DFT (r2SCAN) gives N on As's site next to Si on Ga's site in zinc-blende GaAs [F-43m] (charge -1, Cs symmetry) a Si-N bond distance at the defect in the 64-site cell with one k-point of 1.721 angstrom and a total spin moment m<sub>spin</sub> of 0 Bohr magnetons.